Computed values

DFT-r2SCAN run on Ca3Ni9Zn4Al2 (space group Cmmm) finished: crystal density = 6.04 g cm⁻³, atomisation energy per atom = 3.73 eV/atom, D(E_F) = 0.509 per eV per atom
DFT-r2SCAN run on sodium ytterbium fluoride Na3YbF6 (space group P21/c, monoclinic) finished: crystal density = 4.30 g cm⁻³, decomposition energy ΔE_d (compound minus competing phases) = 43 meV atom⁻¹, atomisation energy per atom = 4.46 eV/atom
DFT-r2SCAN run on cesium iron palladium fluoride CsFePdF6 (space group Imma, orthorhombic) finished: crystal density = 4.50 g cm⁻³, decomposition energy ΔE_d (compound minus competing phases) = -5 meV atom⁻¹, atomisation energy per atom = 4.00 eV/atom [expt.: CsFePdF6 (cubic, Fd-3m): density 4.51 g/cm³ (X-ray)]
HSEsol run on zirconium tin telluride ZrSnTe (space group P4/nmm, tetragonal) finished: crystal density = 7.96 g cm⁻³, decomposition energy ΔE_d (compound minus competing phases) = -70 meV atom⁻¹ [expt.: density 7.826 g/cm³ (tetragonal, calculated from X-ray cell)]
DFT-PBE run on Nb6RhSb (space group Pm-3) finished: crystal density = 9.06 g cm⁻³, atomisation energy per atom = 6.50 eV/atom, D(E_F) = 1.66 per eV per atom
DFT-r2SCAN run on monoclinic argentic oxide finished: crystal density = 7.60 g cm⁻³, decomposition energy ΔE_d (compound minus competing phases) = -36 meV atom⁻¹, atomisation energy per atom = 3.01 eV/atom [expt.: density 7.713 g/cm³ (monoclinic, 298 K, X-ray density)]
DFT-PBE run on FeB-type hafnium monoboride (space group Pnma, orthorhombic) finished: crystal density = 12.07 g cm⁻³, decomposition energy ΔE_d (compound minus competing phases) = 31 meV atom⁻¹, atomisation energy per atom = 7.05 eV/atom, D(E_F) = 0.42 per eV per atom [expt.: density 12.19 g/cm³ (orthorhombic)]
DFT-r2SCAN run on Bi1 I1 Lu4 O4 (space group Cmmm, orthorhombic) finished: crystal density = 9.80 g cm⁻³, decomposition energy ΔE_d (compound minus competing phases) = 37 meV atom⁻¹, atomisation energy per atom = 6.17 eV/atom
DFT-r2SCAN run on Li4CoNiN2 (space group P6/mmm) finished: crystal density = 3.34 g cm⁻³, atomisation energy per atom = 3.51 eV/atom, D(E_F) = 0.21 per eV per atom
r²SCAN+U+rVV10 run on Na11Mn2I4Cl11 (space group I-4m2) finished: crystal density = 2.92 g cm⁻³
r²SCAN+rVV10 run on Fe2 S3 Se1 (space group Pmn21, orthorhombic) finished: crystal density = 5.64 g cm⁻³, decomposition energy ΔE_d (compound minus competing phases) = 21 meV atom⁻¹, atomisation energy per atom = 4.12 eV/atom
r²SCAN+rVV10 run on magnesium hafnium bromide Mg2HfBr6 (space group P3m1, trigonal) finished: crystal density = 5.14 g cm⁻³, decomposition energy ΔE_d (compound minus competing phases) = 54 meV atom⁻¹, atomisation energy per atom = 3.68 eV/atom
DFT-r2SCAN run on Tl3Hf2O4F3 (space group I4/mmm) finished: crystal density = 9.06 g cm⁻³, decomposition energy ΔE_d (compound minus competing phases) = 87 meV atom⁻¹, atomisation energy per atom = 5.51 eV/atom
DFT-r2SCAN run on cesium protactinium oxide CsPaO3 (space group Fd-3m, cubic) finished: crystal density = 6.82 g cm⁻³, decomposition energy ΔE_d (compound minus competing phases) = -138 meV atom⁻¹, atomisation energy per atom = 6.42 eV/atom
DFT-r2SCAN run on KCrO2 (space group R-3m) finished: crystal density = 4.28 g cm⁻³, atomisation energy per atom = 4.65 eV/atom
r²SCAN+rVV10 run on spinel Dy2CdS4 finished: crystal density = 5.36 g cm⁻³, decomposition energy ΔE_d (compound minus competing phases) = 16 meV atom⁻¹ [expt.: density 5.22 g/cm³ (spinel, directly measured)]